The etch step (*O)2(*SiH)SiF + HF(g) → (*O)(*SiH)SiF2 + *OH (HF breaking the Si-O back bond; O inserted in two of its back bonds) on Si(100)-(2×1):H with one H per dimer atom (1.18 nm² cell) was studied in r²SCAN+rVV10, where its μ_⊥(products adsorbed) − μ_⊥(initial surface) per cell, positive toward the vacuum equals 0.11 e Å.